First-principles data

Compound  System  Functional  Remark  1-sigma scatter of the Zn 2p core-electron binding energy shift (ΔCEBE) across 4 sites where the atom concerned is zinc [eV]
a-InGaZnO4 at a low density of 5.24 g/cm³  metal with a share of the trapped electrons at interstitial H (charge -1; with two electrons trapped on metals)  LAK ΔSCF on r²SCAN geometries  not checked against measurements; a learned potential made the glass; some sites may ionize in a larger cell; most sites include a lasting rearrangement of the glass; most sites are probably less stable than at charge +1  0.36